- Na2RuCl6 (R-3): LDA largest spin moment on one atom 1.367 μB
- D022 NbAl3 (I4/mmm), -0.5% uniaxial strain along [100]: PBEsol+DMFT largest lasting moment of a d shell in the paramagnet 0.065 μB, largest instantaneous moment of a d shell 1.702 μB, mass enhancement of the quasiparticles 1.087